Computed values

HgZnS2 (P3m1) by PBE0 -> theoretical smallest direct gap 1.536 eV
TlGaF4 (I-4m2) by HSE06@PBE -> theoretical smallest direct gap 5.134 eV
In3Al4P3As4 (R3m), 3 GPa by r2SCAN -> theoretical smallest direct gap 1.560 eV
SnSiO4 (P-421m) by r2SCAN+D3(BJ)-ATM -> theoretical smallest direct gap 2.961 eV